formula & space group & lab value & method & frequency of the strongest IR mode [cm⁻¹] & intensity of the strongest IR band [km/mol] & total intensity of the IR-active modes [km/mol] & largest ω$_{LO}$ among the polar modes [cm⁻¹] \\
\hline
Al$_2$MoO$_9$Sr$_3$ & P$\bar{3}$m1 & - & r2SCAN & 301 & 4298 & 17134 & 828 \\
SnI2O6F2 & P21 & - & r2SCAN+rVV10 and r2SCAN & 719 & 1751 & 6670 & 858 \\
F$_7$LaSn & P2$_1$ & - & r2SCAN & 548 & 432 & 2636 & 629 \\
Mg$_4$O$_9$V$_2$ & P$\bar{3}$c1 & - & r2SCAN & 613 & 3717 & 15485 & 823 \\
wurtzite beryllia & - & zone-centre LO phonon 1085 cm⁻¹ (wurtzite, single crystal, A1) & r2SCAN & 736 & 1105 & 1693 & 1112 \\
CoK$_2$O$_6$Se$_2$ & C2/m & - & r2SCAN+U and HSE06 & 718 & 1379 & 4570 & 825 \\
LiSr2SiO4F & P21/m & - & r2SCAN & 985 & 794 & 4620 & 1054 \\
Ge$_3$Se$_4$Sr & Pm & - & r2SCAN+rVV10 and r2SCAN & 149 & 595 & 2388 & 254 \\
calcium titanium silicate & C2/c & - & r2SCAN & 82 & 2005 & 11572 & 1009 \\
MgScInS4 & Imma & - & r2SCAN & 289 & 796 & 4125 & 404 \\
Ba2LaWO6 & C2/m & - & r2SCAN+U and HSE06 & 514 & 2067 & 11855 & 709 \\
FeO$_6$SbV & P4$_2$nm & - & r2SCAN+U and HSE06 & 393 & 3542 & 12513 & 802 \\
FGe$_4$Na$_5$O$_{16}$Pr$_4$ & I$\bar{4}$ & - & r2SCAN & 746 & 2927 & 16378 & 835 \\
double perovskite barium nickel tungstate & - & - & PBEsol+U & 307 & 4463 & 10212 & 706 \\
AgORb & I4/mmm & - & r2SCAN & 500 & 470 & 622 & 542 \\
Gd$_2$OS$_2$ & P2$_1$/c & - & r2SCAN and HSE06 & 197 & 455 & 3404 & 480 \\
orthorhombic Bi2Se3 & Pnma & - & r2SCAN+rVV10 and r2SCAN & 76 & 859 & 2335 & 193 \\
BaCa2In6O12 & P-6 & - & r2SCAN & 351 & 3398 & 14217 & 618 \\
NaClO$_4$·2H$_2$O & P$\bar{1}$ & - & r2SCAN+rVV10 and r2SCAN & 3607 & 766 & 6018 & 3767 \\
As$_4$In$_2$MgSn & I$\bar{4}$2m & - & r2SCAN+rVV10 and r2SCAN & 212 & 548 & 1778 & 304 \\
Ge$_2$S$_{14}$Y$_6$Zn & P3 & - & r2SCAN & 156 & 1545 & 11317 & 434 \\
Ba3ScRhO6 & R-3c & - & r2SCAN & 517 & 1886 & 7618 & 597 \\
alpha-barium borate & - & - & r2SCAN & 1252 & 2085 & 5351 & 1509 \\
CuCdAlS3 & Cm & - & r2SCAN & 470 & 437 & 1878 & 502 \\